Calculated properties

[r²SCAN] low-density amorphous structure of InGaZnO4 at 5.24 grams per cubic centimetre, O atom (bonded to 1 In and 2 Zn; 2.64 Å from the defect) at interstitial H (charge +1; as a hydroxyl; nearest metals Zn at 2.4 Å, Zn at 2.5 Å, In at 2.7 Å, Ga at 3.5 Å and In at 3.6 Å) (remark: such values missed their lab check; a learned potential made the glass): C_Q (e²qQ/h) of ¹⁷O = 4.74 MHz, asymmetry ηQ of the quadrupole coupling tensor = 0.53